Computed values

1. diamond cubic Si (Fd-3m), interstitial vanadium (V, which isn't a vacancy), charge +2, spin 3/2, about Td symmetry, nucleus: V with 10 Si at 2.47 to 2.76 Å, part of the defect and with the most spin: hybrid DFT (HSE06) (remark: transition-metal guests' couplings missed their lab check; the orbital term is left out, and may be large) ⁵¹V HFC tensor eigenvalue with the smallest absolute value -64.7 MHz, second-strongest principal component of the vanadium-51 hyperfine coupling -64.7 MHz, ⁵¹V HFC tensor eigenvalue with the largest absolute value -64.7 MHz, core-electron contribution to the ⁵¹V Fermi contact coupling -189 MHz